Calculated properties

Compound	Space group	Method	Result	measured
Mn4GaSe8	F-43m	r2SCAN + spin-orbit coupling	mL(Mn) with spins along the a direction 0.020 μ_B	-
La2Ni3PtSb4	P-4m2, tetragonal	r2SCAN	abs. cross section per particle volume (small sphere in water, 400–700 nm) 17 μm²/μm³; abs. cross section per particle volume (small sphere in water, 700–1350 nm) 6.8 μm²/μm³	-
La8Ru3Rh2	C2/m, monoclinic	r2SCAN	electric field gradient (EFG) Vzz at rhodium nuclei -6.82 ×10²¹ V/m²; ηQ(Rh) 0.43	-
Cs3CaPb2Cl9	P-3m1, trigonal	r2SCAN+rVV10 shifted to the HSE06 gap	n∞ 1.80; electronic part of the relative permittivity (εel) 3.25; real refractive index (589 nm) 1.85; static electronic birefringence 0.001; birefringence value (Δn) at λ = 589 nm 0.002; Abbe number 23	-
ScZrCoRu	P4mm, tetragonal	r2SCAN	Ru 4d electron count per atom (filled states) 7.5; DOS-weighted average of E − EF over occupied Ru 4d states -2.34 eV	-
Pt5AgAs	P4/mmm	r2SCAN	Pt–As nearest-neighbor distance 2.52 Å; Pt–Ag nearest-neighbor distance 2.79 Å	-
CaAgHgCl5	C2/c, monoclinic	r2SCAN+rVV10	electric field gradient (EFG) Vzz at silver nuclei 11.9 ×10²¹ V/m²; ηQ(Ag) 0.71; electric field gradient (EFG) Vzz at calcium nuclei -1.13 ×10²¹ V/m²; ηQ(Ca) 0.68; abs(CQ) for Ca 1.11 MHz; highest nuclear quadrupole resonance frequency of calcium 0.227 MHz	-
Sr2Cu4Ge3Si	P-4m2, tetragonal	r2SCAN	intensity reflection coefficient at 450 nm 28 %; intensity reflection coefficient at 550 nm 56 %; intensity reflection coefficient at 633 nm 66 %; intensity reflection coefficient at 650 nm 68 %	-
CsKGa2Cl8	R-3, rhombohedral	r2SCAN+rVV10 shifted to the HSE06 gap	RI at 589 nm (polarization ⊥ c) 1.67; refractive index n in the crystallographic c direction at λ = 589 nm 1.66	-
SrAg2Ga3	Cmcm, orthorhombic	r2SCAN	abs. cross section per particle volume (small sphere in water, 400–700 nm) 12 μm²/μm³; abs. cross section per particle volume (small sphere in water, 700–1350 nm) 3.4 μm²/μm³	-
Rb5NpO6	C2/m, monoclinic	HSE06	calculated band gap 3.29 eV	-
Mg2Ag5Au5	C2/m	r2SCAN	optical dielectric constant (real part, 633 nm) -17; ε2 at 633 nm 5.5	-
iron trifluoride	C2/m, monoclinic	r2SCAN+U+rVV10 shifted to the HSE06 gap	n∞ 1.55; electronic part of the relative permittivity (εel) 2.40; real refractive index (589 nm) 1.57; static electronic birefringence 0.075; birefringence value (Δn) at λ = 589 nm 0.081; Abbe number 36	FeF3 (rhombohedral, R-3c): refractive index 1.54 (single crystal, at 525 nm)
C10H8Cl2Cu2N2	P21/c, monoclinic	r2SCAN+rVV10	B/G 3.27; P-wave velocity VP 3.46 km s⁻¹; transverse acoustic velocity 1.61 km s⁻¹; vm 1.82 km s⁻¹; Debye characteristic temperature 245 K; minimal lattice thermal conductivity (k_min) 0.76 W/m·K	-
CuZn2MnS4	I-42m, tetragonal	r2SCAN	ρλ along the worst axis 52.1 ×10⁻¹⁶ Ω m²; transport spin polarization 100 %	-
VW	Cmmm, orthorhombic	r2SCAN	ΔHf -0.07 eV per atom	-
Tl2SnI4	Cmmm, orthorhombic	r2SCAN+rVV10 shifted to the HSE06 gap	calculated optical absorption onset relative to Eg 0.62 eV; energy at which direct absorption first reaches 10 per micrometre 3.38 eV; direct absorption coefficient at 589 nm 0.00 per μm; ideal PCE at 0.5 μm absorber thickness (direct transitions only) 4.6 %	-
C4H10BClN2O	P-1, triclinic	r2SCAN+rVV10	ΔHf -0.17 eV per atom	-
C8H7N9O8	P-1, triclinic	r2SCAN+rVV10	electron DOS effective mass 8.6 m_e; effective density of states in the conduction band at 300 K 6.3e+20 cm⁻³; gap to the next-higher conduction band 0.02 eV; hole effective mass mp* 12 m_e; hole density-of-states effective mass 9.6 m_e; Nv at 300 K 7.4e+20 cm⁻³	-
Rb2Li2ZrS4	C2/m, monoclinic	r2SCAN shifted to the HSE06 gap	refractive index n in the crystallographic c direction at λ = 589 nm 2.26; RI (589 nm, ⊥ bc plane) 2.43; refractive index at 589 nm for light polarized along b 2.52	-
MgIr4B3	Pmmm	r2SCAN	total DOS at the Fermi energy calculated with SOC 0.28 per eV per atom; cohesive energy per atom with spin-orbit coupling (SOC) 6.10 eV per atom	-
Y3FeB7	Cmcm, orthorhombic	r2SCAN	Y 4d electron count per atom (filled states) 2.0; DOS-weighted average of E − EF over occupied Y 4d states -3.29 eV; Fe 3d electron count per atom (filled states) 6.8; DOS-weighted average of E − EF over occupied Fe 3d states -2.15 eV; B 2p electron count per atom (filled states) 2.5; DOS-weighted average of E − EF over occupied B 2p states -3.95 eV	-
C2H4N3O4PZn	Pca21, orthorhombic	r2SCAN+rVV10	hole effective mass along the a axis 5.9 m_e; hole effective mass along the b axis 7.9 m_e; hole effective mass along the c axis 9.2 m_e	-
NpI2Br2	P2/m, monoclinic	r2SCAN+rVV10	calculated smallest valence-to-conduction band separation at the same k-point 1.00 eV; calculated band-gap energy (incl. SOC) 0.91 eV	-